First-principles data

We ran rev-vdW-DF2 on Pt(CH3)2(CO)2 adsorbed on Si-terminated PtSi(011) (axes b < a < c) (remark: this method missed its lab check) and found that its adsorption energy, with more negative values meaning stronger binding is -1.35 eV and its reaction energy to form it from solid platinum and gaseous CH$_{4}$, H$_{2}$O and H$_{2}$ is 4.94 eV.